interstitial Bi atom in amorphous hydrogenated silicon nitride, a-SiN:H, containing 20 at.% H, in the +3 charge state, mean over the most stable site of each cell by r2SCAN meta-GGA (remark: the glass is a bond-switching model; the guest binds to a flaw of the glass in some cells) -> Bader charge of Bi 1.73 e, total spin moment M_tot 0.0 μB
hexagonal AlTi2N (P63/mmc, no. 194), bismuth substitutional on nitrogen by r2SCAN meta-GGA -> Bader charge on Bi -1.01 e, μ(Bi) 0 μB, trace of the relaxation volume tensor 32.1 Å3, minimum Bi-Ti distance 2.45 Å, minimum Bi-N distance 3.04 Å